ZrNbN(110) surface (space group P4/nmm), 9.3 Å film | DFT-PBEsol | work function Φ: 3.75 eV